HfZrC2 in P4/mmm (on the lattice of HfTiC2) was studied in DFT (PBEsol), where its B0 equals 374 GPa.